First-principles data

the reaction cyclo[C(CC)CCH(O)CHCHCH]* + O* → cyclo[C(CC)CCH(O)CCHCH]* + OH* on Mo(111); harmonic transition-state theory on rev-vdW-DF2 (remark: this method missed its lab check on barriers); log10 of the forward rate constant in s⁻¹ (200 °C, per site at unit coverages) -5.5; log10 of the forward rate constant in s⁻¹ (300 °C, per site at unit coverages) -2.3; log10 of the forward rate constant in s⁻¹ (400 °C, per site at unit coverages) 0.0; log10 of the backward rate constant in s⁻¹ (300 °C, per site at unit coverages) 5.0
the reaction Rh(CH2CHCH2)2(CH2CHCH)* → Rh(CH2CHCH2)2* + CH2CHCH* on Rh(211); harmonic transition-state theory on rev-vdW-DF2 (remark: this method missed its lab check on barriers; the saddle is mainly another motion than the bond's breaking); log10 of the forward rate constant in s⁻¹ (200 °C) 11.3; log10 of the forward rate constant in s⁻¹ (300 °C) 11.6; log10 of the forward rate constant in s⁻¹ (400 °C) 11.8; log10 of the backward rate constant in s⁻¹ (300 °C, per site at unit coverages) 7.4
surface reaction c-C6(ads) → chain-C6(ads) on Ru(0001), chain-C6: a chain of bare carbon atoms, ring-C6: a ring of bare carbon atoms; harmonic transition-state theory on RPBE//rev-vdW-DF2; log10 of the forward rate constant in s⁻¹ (200 °C) 5.5; log10 of the forward rate constant in s⁻¹ (300 °C) 7.0; log10 of the forward rate constant in s⁻¹ (400 °C) 8.0; log10 of the backward rate constant in s⁻¹ (300 °C) -0.2
CH$_{3}$C(O)CC(CH)O* + O* -> CH$_{2}$C(O)CC(CH)O* + OH* on Ir (211); harmonic transition-state theory on RPBE//rev-vdW-DF2; log10 of the forward rate constant in s⁻¹ (200 °C, per site at unit coverages) -0.3; log10 of the forward rate constant in s⁻¹ (300 °C, per site at unit coverages) 2.0; log10 of the forward rate constant in s⁻¹ (400 °C, per site at unit coverages) 3.6; log10 of the backward rate constant in s⁻¹ (300 °C, per site at unit coverages) 1.4